Computed values

OH-terminated disordered RuO2 layer on Ru(0001) at 3.8 OH/nm², modelling native ruthenium oxide, tetrakis(dimethylamido)hafnium adsorbed on a full inhibitor layer of butanethiol (bound by BuSH + OH* → C4H9S* + H2O; 3.8 per nm²), 1.57 nm² cell by r2SCAN+rVV10 (remark: its electronic state is in doubt; one patch of a glass that a learned potential made) => minimum interatomic distance between H of the adsorbed molecule and S of the inhibitor layer 2.68 angstrom, z-position of the precursor Hf relative to the top heavy atom of the undisturbed layer -1.1 angstrom, Bader charge of the adsorbate 0.03 e